Calculated properties

At the DFT-r2SCAN level, interfacial Te occupying an Ge-or-Si site in the NiSi$_{0.5}$Ge$_{0.5}$(010)/Si$_{0.5}$Ge$_{0.5}$(001) contact (1.62 x 10^14 cm^-2) (remark: a nearly equal site gives another shift; a lone dopant may differ; an idealized interface; this method failed its lab check) shows a total energy with the impurity replacing Si in the first atomic layer of Si$_{0.5}$Ge$_{0.5}$ minus that with it at the main interface site of 0.28 eV, a total energy with the impurity replacing Ge in the first atomic layer of Si$_{0.5}$Ge$_{0.5}$ minus that with it at the main interface site of 0.00 eV and an E(Ge site, bulk NiSi$_{0.5}$Ge$_{0.5}$) − E(main interface site) of 0.69 eV.

At the DFT-HSE06 level, W substituting for Ti at the TiC(111)/4H-SiC(000$\bar{1}$) interface (3.05 x 10^14 cm^-2) (remark: an idealized interface; the same calculation in r2SCAN failed its lab check on Si and Ge) shows a solute energy measured from the principal interface site (substitutional for Ti, third TiC atomic plane) of 0.00 eV and an E(Ti site, bulk TiC) − E(main interface site) of -0.26 eV.

According to DFT-HSE06, oxygen interstitial at the PtSi(110)/Si$_{0.5}$Ge$_{0.5}$(111) interface (1.25 x 10^14 cm^-2) (remark: another sort of site lies lower; an idealized interface; the same calculation in r2SCAN failed its lab check) has a relative energy of an interstitial in the bulk of Si$_{0.5}$Ge$_{0.5}$ (main interface site as zero) of 0.99 eV, an energy change on moving from the main interface site to an interstitial site in the interface of 0.00 eV and a relative energy of an interstitial in the bulk of PtSi (main interface site as zero) of 3.34 eV.

At the DFT-HSE06 level, indium sitting on aluminum or gallium sites where the Al$_{0.25}$Ga$_{0.75}$N layer meets the underlying GaN(0001) (2.85 x 10^14 cm^-2) shows an E(Ga site, bulk GaN) − E(main interface site) of 0.06 eV, a total energy with the impurity replacing Ga in the first atomic layer of GaN minus that with it at the main interface site of 0.05 eV, an E(Ga site, 2nd Al$_{0.25}$Ga$_{0.75}$N atomic layer) − E(main interface site) of 0.00 eV and an E(Ga site, bulk Al$_{0.25}$Ga$_{0.75}$N) − E(main interface site) of -0.02 eV.

At the DFT-r2SCAN level, Zr-for-Ti substitution at the TiSi/Si interface, TiSi(101) ∥ Si(001) (1.69 x 10^14 cm^-2) (remark: an idealized interface; this method failed its lab check) shows an interstitial site energy in the bulk-like region of Si, referenced to the main interfacial site of 3.73 eV, a total energy with the impurity replacing Ti in the first atomic layer of TiSi minus that with it at the main interface site of 0.08 eV, an E(Ti site, 2nd TiSi atomic layer) − E(main interface site) of 0.27 eV, a solute energy measured from the principal interface site (substitutional for Ti, third TiSi atomic plane) of 0.00 eV and an E(Ti site, bulk TiSi) − E(main interface site) of 0.04 eV.

At the DFT-r2SCAN level, interfacial Pt_Co in CoSi$_{2}$(110)/Si(110) (1.59 x 10^14 cm^-2) (remark: the contact is strongly strained; an idealized interface; this method failed its lab check) shows an energy with respect to the main interfacial site when replacing Si in the silicon interior of 2.09 eV, a total energy with the impurity replacing Co in the first atomic layer of CoSi$_{2}$ minus that with it at the main interface site of 0.00 eV, an E(Co site, 2nd CoSi$_{2}$ atomic layer) − E(main interface site) of 0.44 eV and an E(Co site, bulk CoSi$_{2}$) − E(main interface site) of 0.14 eV.

According to DFT-HSE06, Al_Si substitutional impurity at the NiSi$_{2}$(111)∥Si(111) interface, type-B orientation (1.95 x 10^14 cm^-2) (remark: an idealized interface; the same calculation in r2SCAN failed its lab check) has an energy with respect to the main interfacial site when replacing Si in the silicon interior of 1.73 eV, an energy change on moving the impurity from the main interface site to a substitutional site in the third atomic layer of Si of 1.65 eV, a solute energy measured from the principal interface site (substitutional for Si, third NiSi$_{2}$ atomic plane) of 0.00 eV and an E(Si site, bulk NiSi$_{2}$) − E(main interface site) of -0.51 eV.

At the DFT-r2SCAN level, Sn in place of Ge or Si at the interface of NiSi0.5Ge0.5(10-1) on Si0.5Ge0.5(111) (1.88×10¹⁴ per cm²) (remark: an idealized interface; this method failed its lab check) shows an E(Ge site, 2nd NiSi$_{0.5}$Ge$_{0.5}$ atomic layer) − E(main interface site) of 0.16 eV and an E(Ge site, bulk NiSi$_{0.5}$Ge$_{0.5}$) − E(main interface site) of 0.48 eV.

At the DFT-r2SCAN level, B in place of Ge or Si at the interface of Si0.75Ge0.25 on Si(110) (1.19×10¹⁴ per cm²) (remark: the alloy is an ordered stand-in) shows an energy with respect to the main interfacial site when replacing Si in the silicon interior of 0.12 eV, an energy on the substitutional site in the fifth atomic layer of Si relative to the main interface site of 0.11 eV, an energy change on moving the impurity from the main interface site to a substitutional site in the third atomic layer of Si of 0.09 eV, a total energy with the impurity replacing Si in the first atomic layer of Si minus that with it at the main interface site of 0.03 eV, a total energy with the impurity replacing Si in the first atomic layer of Si$_{0.75}$Ge$_{0.25}$ minus that with it at the main interface site of 0.00 eV and an E(Si site, 2nd Si$_{0.75}$Ge$_{0.25}$ atomic layer) − E(main interface site) of 0.01 eV.

At the DFT-HSE06 level, C in place of Ge at the interface of PdGe(001) on Ge(111) (1.2×10¹⁴ per cm²) (remark: another sort of site lies lower; an idealized interface; the same calculation in r2SCAN failed its lab check) shows an energy with respect to the main interfacial site when replacing Ge in the germanium interior of 0.54 eV, an energy change on moving the impurity from the main interface site to a substitutional site in the third atomic layer of Ge of 0.24 eV, a total energy with the impurity replacing Ge in the first atomic layer of Ge minus that with it at the main interface site of 0.00 eV and an E(Ge site, bulk PdGe) − E(main interface site) of 2.49 eV.

According to DFT-r2SCAN, Cl as an interstitial at the interface of In0.5Ga0.5P on GaAs(001) (1.56×10¹⁴ per cm²) has a relative energy of an interstitial in the bulk of GaAs (main interface site as zero) of 0.48 eV, an energy change on moving from the main interface site to an interstitial site in the interface of 0.00 eV and a relative energy of an interstitial in the bulk of In$_{0.5}$Ga$_{0.5}$P (main interface site as zero) of -0.10 eV.

At the DFT-r2SCAN level, In_Ge substitutional impurity at the TiGe$_{2}$(010)∥Ge(001) interface (1.24 x 10^14 cm^-2) (remark: the contact is strongly strained; an idealized interface; this method failed its lab check) shows an energy with respect to the main interfacial site when replacing Ge in the germanium interior of 0.83 eV, an energy change on moving the dopant from the main interface site to the Ge lattice site in the seventh atomic layer on the Ge side of 0.77 eV, an energy change on moving the impurity from the main interface site to a substitutional site in the third atomic layer of Ge of 0.40 eV, a relative energy (Ge site in the 2nd Ge atomic layer vs. main interface site) of 0.00 eV, a total energy with the impurity replacing Ge in the first atomic layer of Ge minus that with it at the main interface site of 0.06 eV and an E(Ge site, bulk TiGe$_{2}$) − E(main interface site) of 0.54 eV.

According to DFT-r2SCAN, substitutional N on the Si site at the C54-TiSi$_{2}$(111)/Si(001) interface (1.12 x 10^14 cm^-2) (remark: another sort of site lies lower; an idealized interface; this method failed its lab check) has an interstitial site energy in the bulk-like region of Si, referenced to the main interfacial site of 2.35 eV, an energy with respect to the main interfacial site when replacing Si in the silicon interior of 2.49 eV, an energy change on moving the dopant from the main interface site to the Si lattice site in the seventh atomic layer on the Si side of 2.35 eV, an energy change on moving the impurity from the main interface site to a substitutional site in the third atomic layer of Si of 0.88 eV, a relative total energy with the impurity replacing an interfacial Si atom, main interface site as zero of 0.47 eV and an energy change on moving from the main interface site to an interstitial site in the interface of -0.07 eV.

According to DFT-r2SCAN, sulfur replacing nitrogen at the HfN(111)-on-GaN(0001) interface (2.85 x 10^14 cm^-2) (remark: a lone dopant may differ; an idealized interface; this method failed its lab check on Si and Ge) has an E(N site, bulk GaN) − E(main interface site) of 0.90 eV, a relative energy (N-site substitution in the 6th GaN atomic layer vs. main interfacial site) of 0.71 eV, an E(N site, 4th atomic layer of GaN) − E(main interface site) of 0.49 eV, an E(N site, 2nd GaN atomic layer) − E(main interface site) of 0.04 eV, a total energy with the impurity replacing N in the first atomic layer of HfN minus that with it at the main interface site of 0.00 eV and an E(N site, bulk HfN) − E(main interface site) of 1.10 eV.

At the DFT-r2SCAN level, B_Ge substitutional impurity at the NiGe(212)∥Ge(001) interface (1.55 x 10^14 cm^-2) (remark: the contact is strongly strained; an idealized interface; this method failed its lab check) shows an E(Ge site, bulk NiGe) − E(main interface site) of 0.60 eV.

At the DFT-HSE06 level, Se in place of Si at the interface of SiO2 on Si(001), graded model (1.69×10¹⁴ per cm²) (remark: another sort of site lies lower; energies inside the oxide are probably several eV too high; a lone dopant may differ; an idealized interface; this method failed its lab check) shows an energy with respect to the main interfacial site when replacing Si in the silicon interior of 1.00 eV, a total energy with the impurity replacing Si in the first atomic layer of Si minus that with it at the main interface site of 0.00 eV, a relative total energy with the impurity replacing an interfacial O atom, main interface site as zero of -1.11 eV and an E(Si site, bulk SiO$_{2}$) − E(main interface site) of 7.95 eV.

At the DFT-r2SCAN level, interfacial Pd_Ni in NiSi(001)/Si(001) (1.12 x 10^14 cm^-2) (remark: the contact is strongly strained; an idealized interface; this method failed its lab check) shows an interstitial site energy in the bulk-like region of Si, referenced to the main interfacial site of 1.94 eV, a total energy with the impurity replacing Si in the first atomic layer of Si minus that with it at the main interface site of 0.03 eV, a solute energy measured from the principal interface site (substitutional for Ni, third NiSi atomic plane) of 0.15 eV, an E(Ni site, 4th atomic layer of NiSi) − E(main interface site) of 0.00 eV and an E(Ni site, bulk NiSi) − E(main interface site) of 0.35 eV.

According to DFT-r2SCAN, interstitial oxygen at the interface of GaAs grown on (110)-oriented germanium (1.46 x 10^14 cm^-2) has an interstitial site energy in the bulk-like region of Ge, referenced to the main interfacial site of 0.22 eV, an energy change on moving from the main interface site to an interstitial site in the interface of 0.00 eV and a relative energy of an interstitial in the bulk of GaAs (main interface site as zero) of 0.72 eV.

At the DFT-r2SCAN level, Al in place of Ge at the interface of NiGe(001) on Ge(001) (1.03×10¹⁴ per cm²) (remark: the contact is strongly strained; an idealized interface; this method failed its lab check) shows a relative energy (Ge-site substitution in the 6th NiGe atomic layer vs. main interfacial site) of 0.00 eV and an E(Ge site, bulk NiGe) − E(main interface site) of 0.07 eV.

According to DFT-HSE06, S_Ge at the GaAs/Ge(110) heterointerface (1.46 x 10^14 cm^-2) (remark: another sort of site lies lower) has an energy with respect to the main interfacial site when replacing Ge in the germanium interior of 0.50 eV and a total energy with the impurity replacing Ge in the first atomic layer of Ge minus that with it at the main interface site of 0.00 eV.

At the DFT-r2SCAN level, B_Si substitutional impurity at the TiSi(101)∥Si(001) interface (1.69 x 10^14 cm^-2) (remark: a lone dopant may differ; an idealized interface; this method failed its lab check) shows a relative energy of an interstitial in the bulk of TiSi (main interface site as zero) of 0.42 eV and an E(Si site, bulk TiSi) − E(main interface site) of 0.46 eV.

At the DFT-r2SCAN level, Ga impurity on a mixed (Ge,Si) site at the interface between C49-TiSi$_{2}$(010) and Si$_{0.5}$Ge$_{0.5}$(001) (1.62 x 10^14 cm^-2) (remark: a nearly equal site gives another shift; an idealized interface; this method failed its lab check) shows an E(X_Si, first atomic layer of C49-TiSi$_{2}$) − E(X, main interface site) of 0.03 eV and a −E$_{seg}$ for a dopant on the Si site in bulk C49-TiSi$_{2}$, with E$_{seg}$ = E(main interface site) − E(bulk) of 0.37 eV.

At the DFT-r2SCAN level, H as an interstitial at the interface of Ge on Si0.25Ge0.75(001) (1.59×10¹⁴ per cm²) (remark: the alloy is an ordered stand-in) shows a relative energy of an interstitial in the bulk of Si$_{0.25}$Ge$_{0.75}$ (main interface site as zero) of -0.07 eV, an energy change on moving from the main interface site to an interstitial site in the interface of 0.00 eV and an interstitial site energy in the bulk-like region of Ge, referenced to the main interfacial site of 0.07 eV.

At the DFT-HSE06 level, Ga_Si substitutional impurity at the NiSi$_{2}$(111)∥Si(111) interface, type-B orientation (1.95 x 10^14 cm^-2) (remark: an idealized interface; the same calculation in r2SCAN failed its lab check) shows an energy with respect to the main interfacial site when replacing Si in the silicon interior of 0.92 eV, an energy change on moving the impurity from the main interface site to a substitutional site in the third atomic layer of Si of 0.83 eV, a total energy with the impurity replacing Si in the first atomic layer of NiSi$_{2}$ minus that with it at the main interface site of 0.07 eV, a solute energy measured from the principal interface site (substitutional for Si, third NiSi$_{2}$ atomic plane) of 0.00 eV and an E(Si site, bulk NiSi$_{2}$) − E(main interface site) of -0.52 eV.